{"compound": "polar orthorhombic hafnium oxide", "space_group": "Pca21, No. 29", "system": "substitutional Si impurity at the Hf site complexed with a substitutional Zr impurity at the Hf site, charge +1, spin 1/2, about C1 symmetry, nucleus: Hf with 7 O at 2.05 to 2.32 Å, 3.54 Å from the atom with the most spin", "method": "r²SCAN on HSE06 geometries", "remark": "the electron may be partly the host's own", "Voronoi spin population of the atom [electrons]": -0.002}
{"compound": "4H-silicon carbide", "system": "substitutional Mg impurity at the Si site complexed with a F interstitial defect, 4H polytype, charge +1, spin 1, on the quasi-cubic site of Si, about Cs symmetry, nucleus: Si with 4 C at 1.85 to 1.89 Å, 1.85 Å from the atom with the most spin, mean of 2 alike, the higher in isotropic coupling's size of 2 such", "method": "HSE06", "Voronoi spin population of the atom [electrons]": 0.000, "local s-channel spin population (PAW-sphere projection) [electrons]": -0.003, "Np↑ − Np↓ in the atom's PAW sphere [electrons]": -0.007, "d-projected spin magnetization within the atom's PAW sphere [electrons]": 0.008}